Simulation summary

We ran PBEsol on 4H-germanium (P6<sub>3</sub>/mmc) (-4.5% biaxial strain in the (0001) plane, other dimensions held) and found that its energy relative to the unstrained cell is 56.26 meV/atom and its mean in-plane stress, positive in tension is -9.667 GPa.
We ran PET-MAD-S 1.6 (machine-learned potential) on GeSiCSn (Cm) (+3% biaxial strain in the (001) plane, other dimensions held) and found that its energy relative to the unstrained cell is 21.49 meV/atom and its mean in-plane stress, positive in tension is 5.826 GPa.
We ran MACE-MPA-0 (machine-learned potential) on trigonal Cd<sub>3</sub>MgZn<sub>2</sub>O<sub>6</sub> (P31m) (+1% uniaxial strain along [11-20], other dimensions held) and found that its energy relative to the unstrained cell is 0.621 meV/atom and its uniaxial stress, positive in tension is 1.352 GPa.
When 3C-carborundum (F-43m) (+1% biaxial strain in the (111) plane) is calculated with PBEsol, the energy relative to the unstrained cell is 3.690 meV/atom and the mean in-plane stress, positive in tension is 5.676 GPa.
When orthorhombic Fe<sub>2</sub>PtNi (Pmmm) (+1.6% biaxial strain in the (010) plane, other dimensions held) is calculated with EAM (force field), the energy relative to the unstrained cell is 6.222 meV/atom and the mean in-plane stress, positive in tension is 5.090 GPa.
When tetragonal NaLaTi<sub>2</sub>O<sub>6</sub> (sodium lanthanum titanate) (I-42m) (+1.2% biaxial strain in the (001) plane) is calculated with SevenNet-0 (machine-learned potential), the energy relative to the unstrained cell is 2.898 meV/atom and the mean in-plane stress, positive in tension is 3.264 GPa.
When rhombohedral Sb<sub>2</sub>Te<sub>3</sub> (antimony tritelluride) (R-3m) (-3% biaxial strain in the (0001) plane) is calculated with MACE-MPA-0+D3(BJ) (machine-learned potential), the energy relative to the unstrained cell is 9.409 meV/atom and the mean in-plane stress, positive in tension is -1.664 GPa.
When In2GaAlSb4 (P3m1) (-3.6% biaxial strain in the (11-20) plane) is calculated with PBE (remark: doubtful), the energy relative to the unstrained cell is 22.89 meV/atom.
When trigonal Sn<sub>2</sub>GeTe<sub>3</sub> (P-3m1) (+0.8% uniaxial strain along [1-100]) is calculated with PET-OMat-S (machine-learned potential), the energy relative to the unstrained cell is 0.224 meV/atom and the uniaxial stress, positive in tension is 0.300 GPa.
We ran PET-OMAD-S (machine-learned potential) on Mg2CdZnS4 (Pm) (+2.25% biaxial strain in the (010) plane, other dimensions held) and found that its energy relative to the unstrained cell is 9.493 meV/atom and its mean in-plane stress, positive in tension is 2.901 GPa.
When cubic barium titanium oxide (Pm-3m) (+2% uniaxial strain along [111], other dimensions held) is calculated with r²SCAN, the energy relative to the unstrained cell is 5.211 meV/atom and the uniaxial stress, positive in tension is 6.819 GPa.
We ran PBE on In2AsSb (P3m1) (+3% biaxial strain in the (0001) plane) and found that its energy relative to the unstrained cell is 15.53 meV/atom and its mean in-plane stress, positive in tension is 2.385 GPa.